Calculated properties

crystal; symmetry; case; theory; ML force field W_adh for the interface with Fe(001) (MLFF-optimised structure, not re-optimised by DFT) [J m⁻²]
Ag2 Al1 Pd2; #139; partner: Fe(001), face: (0 0 1); a learned potential, on a structure that it relaxed and DFT didn't; 3.09